First-principles data

[DFT (r2SCAN)] Ba2Sb2O5 [No. 62]: formation energy = -2.3 eV per atom
[DFT (r2SCAN)] zinc molybdenum oxide (Zn3MoO6) [No. 193]: density = 5.21 g/cm³, energy relative to competing phases = 344 meV atom⁻¹, E_coh = 4.21 eV per atom
[DFT (r2SCAN)] ruthenium osmium oxide (RuOs2O6) [No. 136] (remark: the magnetic order is undecided): largest local moment = 0.23 μB, magnetic polarization J = 0.01 T, magnitude of the spin polarisation of the Fermi-level density of states = 7 %, energy of the lowest non-ferromagnetic order relative to the ferromagnetic state = 0.0 meV per magnetic atom
[r²SCAN+rVV10] cesium neodymium telluride (CsNdTe4) [No. 125] (remark: 4f moments left out): magnetic moment = 0.0 μB per atom
[DFT (r2SCAN)] Sc2SnGe [P21/m]: formation energy = -0.8 eV per atom
[DFT (r2SCAN)] Ca4C3 [P6/mmm]: magnetic moment = 0.2 μB per atom
[DFT (PBEsol)] NbMn4Al8 [I4/mmm]: shear elastic modulus = 98 GPa, Young's modulus (Y) = 243 GPa
[DFT (r2SCAN)] tetragonal PbVO3: shear elastic modulus = 45 GPa, Young's modulus (Y) = 109 GPa